formula & space group & case & functional & calculated E$_g$ (direct) [eV] \\
\hline
orthorhombic Cd$_4$SSe$_2$Te & Pmm2, No. 25 & under uniaxial strain of +2% in the [010] direction & PBEsol & 0.386 \\
tetragonal Zr$_2$N$_2$O & I4/mmm, No. 139 & pressurized to 4.5 GPa & HSE06@PBE & 3.355 \\